Computed values

1. monolayer WSe2, one impact of a neutral 25 eV Ar atom, incident along the normal, aimed at a point 0.1 Å from the highest W atom, on a line that passes 1.84 Å from Se at the top and 1.87 Å from Se at the top, slab at 0 K, at the moment of the greatest force on the projectile: RPBE on r2SCAN geometries (remark: not checked against measurements; one trajectory, not a mean) potential energy relative to the slab at rest and the projectile at infinity 17.77 eV
2. amorphous InGaZnO4 with no surface termination, one impact of a neutral 35 eV Ar atom, normal incidence, impact line 0.86 Å from an O atom 2.0 Å below the top and 1.02 Å from a Zn atom 2.0 Å below the top, slab at 0 K, at peak force on the projectile: PBEsol on r2SCAN geometries (remark: not checked against measurements; one trajectory, not a mean; a learned potential made the glass) potential energy relative to the slab at rest and the projectile at infinity 18.05 eV
3. amorphous SiO2 with 1.4 free OH groups per nm², one impact of a neutral 50 eV Ar atom, at 30° polar incidence onto a 0 K slab, trajectory passing 1.65 Å from O 0.6 Å below the top and 1.90 Å from Si 1.2 Å below the top, evaluated at the projectile's force maximum: r2SCAN (remark: not checked against measurements; one trajectory, not a mean; a learned potential made the glass) potential energy relative to the slab at rest and the projectile at infinity 22.39 eV
4. pristine copper (111) surface, one impact of a neutral 25 eV Cl atom, incidence: normal, aim offset: 0.1 Å from the highest Cu, impact parameters: 0.10 Å (Cu, top) and 1.36 Å (Cu, 2.1 Å below top), slab: 0 K, frame: max. force on projectile: PBEsol on r2SCAN geometries (remark: not checked against measurements; one trajectory, not a mean) potential energy relative to the slab at rest and the projectile at infinity 15.18 eV
5. β-Si3N4(0001) with 6.0 NH2 and 6.0 NH per nm² after 6.0 NH2 per nm² were exchanged for F, one impact of a neutral 25 eV Ar atom, perpendicular incidence, path 0.14 Å from H lying 0.7 Å above the top and 0.53 Å from N lying 0.2 Å below the top, slab temperature 0 K, at the time of largest force on the projectile: PBEsol on r2SCAN geometries (remark: not checked against measurements; one trajectory, not a mean) potential energy relative to the slab at rest and the projectile at infinity 10.88 eV
6. HfO2(-111) (monoclinic, clean surface), one impact of a neutral 50 eV Ar atom, at 75° polar incidence onto a 0 K slab, trajectory passing 1.67 Å from Hf 0.9 Å below the top and 1.94 Å from O 0.4 Å below the top, evaluated at the projectile's force maximum: RPBE on r2SCAN geometries (remark: not checked against measurements; one trajectory, not a mean) potential energy relative to the slab at rest and the projectile at infinity 6.53 eV
7. slab of Si0.5Ge0.5(100)-(2×1) with one Cl at each end of every surface dimer, one impact of a neutral 15 eV Ar atom, incidence normal to the surface, impact site 0.1 Å from the uppermost Si atom, passing 0.64 Å from Cl sitting 1.9 Å above the top and 0.10 Å from Si sitting at the top, target at 0 K, taken at the strongest force on the projectile: PBEsol on r2SCAN geometries (remark: not checked against measurements; one trajectory, not a mean) potential energy relative to the slab at rest and the projectile at infinity 6.70 eV
8. Si(100)-(2×1):Br with one Br per dimer Si atom, one impact of a neutral 75 eV Ar atom, normal-incidence trajectory aimed 0.1 Å off the highest atom (Br), 0.10 Å from Br at height 2.1 Å above the top and 0.70 Å from top-level Si, slab at 0 K, at the moment the force on the projectile is greatest: r2SCAN+rVV10 on r2SCAN geometries (remark: not checked against measurements; one trajectory, not a mean) potential energy relative to the slab at rest and the projectile at infinity 52.04 eV
9. bare W(110), one impact of a neutral 25 eV Ne atom, incident along the normal, aimed at a point 0.1 Å from the highest W atom, on a line that passes 0.10 Å from W at the top and 1.48 Å from W 2.1 Å below the top, slab at 0 K, at the moment of the greatest force on the projectile: r2SCAN (remark: not checked against measurements; one trajectory, not a mean) potential energy relative to the slab at rest and the projectile at infinity 22.86 eV
10. Mo(110)(2×1)-O at half-monolayer coverage, threefold-hollow sites, one impact of a neutral 50 eV Ar atom, along the surface normal, aiming point 0.1 Å from the uppermost Mo atom, trajectory missing O 1.1 Å above the top by 1.77 Å and O 1.1 Å above the top by 1.78 Å, 0 K slab, at the instant of maximum force on the projectile: PBEsol on r2SCAN geometries (remark: not checked against measurements; one trajectory, not a mean) potential energy relative to the slab at rest and the projectile at infinity 33.52 eV